Calculations on S substituting for N (site 2 of 2) in Ga7N2P3As2 (P1) (1 in 4) with SevenNet-0 (machine-learned potential) yield a substitution energy of -1.4 eV.

Calculations on Pb_Al in GaAl2P2As (I-4m2, no. 119) (10% Pb doping) with PBEsol yield a total spin moment m_s of the cell of 0.997 Bohr magnetons and a largest single-site spin moment (m_max) of 0.109 Bohr magnetons.